First-principles data

bare amorphous Al2O3, reaction Al* + WCl6(g) → [1 W in Al's place, with 3 Cl adsorbed]* + AlCl3(g) at a top Al atom (originally bonded to 3 O), 1.11 nm² cell / RPBE//r²SCAN+rVV10 (remark: not checked against measurements; one patch of a glass that a learned potential made) / reaction energy for the conversion step: -2.26 eV
clean (100) surface of MgO, reaction Mg* + Al(CH3)3(g) → [1 Al in Mg's place, with 1 CH3 adsorbed]* + Mg(CH3)2(g) at a top Mg atom (originally bonded to 5 O), 1.41 nm² cell / rev-vdW-DF2//r²SCAN+rVV10 (remark: not checked against measurements) / reaction energy for the conversion step: 1.04 eV
clean (111) surface of Cu<sub>2</sub>O, reaction Cu* + TiF4(g) → [1 Ti in Cu's place, with 3 F adsorbed]* + CuF(g) at a top Cu atom (originally bonded to 1 O), 1.24 nm² cell / HSE06-D3(BJ)//r²SCAN+rVV10 (remark: not checked against measurements; a state may be metastable; its electronic state is in doubt; the new atom lies far from the old one's site) / reaction energy for the conversion step: 2.46 eV
bare (010) face of beta-phase Ga<sub>2</sub>O<sub>3</sub>, reaction Ga* + ZrCl4(g) → [1 Zr in Ga's place, with 1 Cl adsorbed]* + GaCl3(g) at a top Ga atom (originally bonded to 3 O), 1.37 nm² cell / RPBE//r²SCAN+rVV10 (remark: not checked against measurements; the surface is metastable, as it has a lower form) / reaction energy for the conversion step: -2.38 eV
pristine bixbyite Y<sub>2</sub>O<sub>3</sub>(111) surface, reaction Y* + ZrCl4(g) → [1 Zr in Y's place, with 1 Cl adsorbed]* + YCl3(g) at a top Y atom (originally bonded to 5 O), 1.94 nm² cell / RPBE//r²SCAN+rVV10 (remark: not checked against measurements) / reaction energy for the conversion step: -1.56 eV
pristine bixbyite In<sub>2</sub>O<sub>3</sub>(111) surface, reaction In* + HfCl4(g) → [1 Hf in In's place, with 1 Cl adsorbed]* + InCl3(g) at a top In atom (originally bonded to 5 O), 1.78 nm² cell / RPBE//r²SCAN+rVV10 (remark: not checked against measurements) / reaction energy for the conversion step: -1.69 eV
bare m-ZrO<sub>2</sub>(-111) surface, reaction Zr* + TiCl4(g) → [1 Ti in Zr's place]* + ZrCl4(g) at a top Zr atom (originally bonded to 6 O), 1.33 nm² cell / RPBE//r²SCAN+rVV10 (remark: not checked against measurements) / reaction energy for the conversion step: 0.39 eV
(110)-oriented rutile TiO<sub>2</sub> with a bare surface, reaction Ti* + SiF4(g) → [1 Si in Ti's place]* + TiF4(g) at a top Ti atom (originally bonded to 5 O), 1.15 nm² cell / HSE06-D3(BJ)//r²SCAN+rVV10 (remark: not checked against measurements; sensitive to the slab's thickness) / reaction energy for the conversion step: 1.29 eV
bare m-HfO<sub>2</sub>(-111) surface, reaction Hf* + ZrCl4(g) → [1 Zr in Hf's place]* + HfCl4(g) at a top Hf atom (originally bonded to 6 O), 1.31 nm² cell / HSE06-D3(BJ)//r²SCAN+rVV10 (remark: not checked against measurements) / reaction energy for the conversion step: -0.05 eV
clean wurtzite ZnO(10-10) surface, reaction Zn* + SiBr4(g) → [1 Si in Zn's place, with 2 Br adsorbed]* + ZnBr2(g) at a top Zn atom (originally bonded to 3 O), 1.34 nm² cell / rev-vdW-DF2//r²SCAN+rVV10 (remark: not checked against measurements) / reaction energy for the conversion step: -3.55 eV
pristine bixbyite Sc<sub>2</sub>O<sub>3</sub>(111) surface, reaction Sc* + TiCl4(g) → [1 Ti in Sc's place, with 1 Cl adsorbed]* + ScCl3(g) at a top Sc atom (originally bonded to 5 O), 1.67 nm² cell / ωB97M-V//r²SCAN+rVV10 (remark: not checked against measurements) / reaction energy for the conversion step: -1.12 eV
bare Cr2O3(01-12), reaction Cr* + TiCl4(g) → [1 Ti in Cr's place, with 1 Cl adsorbed]* + CrCl3(g) at a top Cr atom (originally bonded to 5 O), 1.32 nm² cell / RPBE//r²SCAN+rVV10 (remark: not checked against measurements) / reaction energy for the conversion step: 0.04 eV
clean (100) surface of CoO, reaction Co* + BBr3(g) → [1 B in Co's place, with 1 Br adsorbed]* + CoBr2(g) at a top Co atom (originally bonded to 5 O), 1.42 nm² cell / rev-vdW-DF2//r²SCAN+rVV10 (remark: not checked against measurements; its electronic state is in doubt) / reaction energy for the conversion step: -2.18 eV
bare NiO(100), reaction Ni* + BBr3(g) → [1 B in Ni's place, with 1 Br adsorbed]* + NiBr2(g) at a top Ni atom (originally bonded to 5 O), 1.38 nm² cell / r²SCAN+rVV10 (remark: not checked against measurements) / reaction energy for the conversion step: -0.49 eV
bare rutile SnO2(110), reaction Sn* + MoF6(g) → [1 Mo in Sn's place, with 2 F adsorbed]* + SnF4(g) at a top Sn atom (originally bonded to 5 O), 1.29 nm² cell / ωB97M-V//r²SCAN+rVV10 (remark: not checked against measurements; sensitive to the slab's thickness) / reaction energy for the conversion step: -0.78 eV
La<sub>2</sub>O<sub>3</sub>(0001) (hexagonal, bare surface), reaction La* + SiCl4(g) → [1 Si in La's place, with 1 Cl adsorbed]* + LaCl3(g) at a top La atom (originally bonded to 6 O), 1.20 nm² cell / r²SCAN+rVV10 (remark: not checked against measurements) / reaction energy for the conversion step: -1.33 eV